Calculations on triclinic LiPHF₅ (space group No. 1) (gap: HSE06, wavelength: 157, thickness: 500) with r2SCAN with independent particles and HSE06's gap, at 157 nm yield a real part of the refractive index at 157 nm (provided the direct gap exceeds the photon energy) of 1.49 and a birefringence Δn at 157 nm for a photon energy below the direct gap of 0.017.